Computed values

When orthorhombic Mg2PbSeTe2 (Imm2) (+2% uniaxial strain along [010], other dimensions held) is calculated with DFT (PBEsol), the elastic strain energy is 2.095 meV atom⁻¹ and the stress along the uniaxial loading direction (positive for tension) is 0.967 GPa.
When tetragonal ordered Hf0.5Zr0.5Si0.5Ge0.5O4 (I-4m2) (+1.5% uniaxial strain along [110]) is calculated with PET-OMat-S (machine-learned potential), the elastic strain energy is 1.171 meV atom⁻¹ and the stress along the uniaxial loading direction (positive for tension) is 2.164 GPa.
We ran DFT (PBE) on Pb6PAs3 (R-3m) (+0.5% biaxial strain in the (0001) plane) and found that its elastic strain energy is 0.178 meV atom⁻¹ and its half-trace of the in-plane stress tensor (compression negative) is 0.192 GPa.
We ran GFN1-xTB (tight binding) on rock-salt silver(I) chloride (Fm-3m) (+4.5% shear strain between [001] and [110]) and found that its elastic strain energy is 0.352 meV atom⁻¹ and its shear component of the stress tensor is 0.117 GPa.